Computed values

ErCrCoSi$_{2}$ (erbium chromium cobalt silicide) (space group #129), (2 1 1) slab
functional: r²SCAN
remark: perhaps lowered by a distortion
specific surface energy: 1.88 J m-2

W$_{3}$MnCo$_{4}$B$_{4}$ (tungsten manganese cobalt boride) (space group #6), (1 1 0) slab
functional: r²SCAN
specific surface energy: 3.48 J m-2